{"compound": "2H-aluminum nitride", "system": "Ti_Al–Ge_Al center, charge +1, spin 1/2, about Cs symmetry, nucleus: Ti with 4 N at 1.95 to 2.11 Å, part of the defect and with the most spin", "method": "PBEsol on HSE06 geometries", "remark": "transition-metal guests' couplings missed their lab check; the orbital term is left out, and may be large", "dipolar hyperfine constant T for ⁴⁷Ti (A∥ = a_iso + 2T) [MHz]": 13.4}